First-principles data

rhombohedral Li2 Rh4 Sc1 Ta1 [#166] was studied in MACE-MPA-0 (machine-learned potential), where its K0 equals 142 GPa.
Within PBE, rhombohedral N7 Nb1 Ti6 [#166] is found to have a K0 of 281 GPa.
Within PET-OMat-S (machine-learned potential), Sn2Si4C3Ge3 [Cm] is found to have a K0 of 95 GPa.
CuPt-ordered GaP0.5As0.5 [#160] was studied in PBE, where its K0 equals 68 GPa.
trigonal Co3 Cu4 Pt1 [#156] was studied in SevenNet-0 (machine-learned potential), where its K0 equals 161 GPa.
cubic Ba1 O6 Ru2 Sr1 [#225] was studied in PET-OMat-S (machine-learned potential), where its K0 equals 153 GPa.
Within PET-OMat-S+D3(BJ) (machine-learned potential), monoclinic F6 Fe1 K2 Mg1 [#12] is found to have a K0 of 58 GPa.
rhombohedral B6 Mo2 Ti1 [#166] was studied in SevenNet-l3i5 (machine-learned potential), where its K0 equals 288 GPa.
monoclinic Mn1 O6 Zn5 [#8] was studied in MACE-MPA-0 (machine-learned potential) (remark: not the ground state), where its K0 equals 127 GPa.
cubic Hg1 O3 Ta1 [#221] was studied in vdW-DF, where its K0 equals 194 GPa.
cubic ordered Sn0.5Ge0.5 [#216] was studied in PBE, where its K0 equals 45 GPa.
Within SevenNet-l3i5 (machine-learned potential), tetragonal Al1 N3 Sc2 [#139] is found to have a K0 of 215 GPa.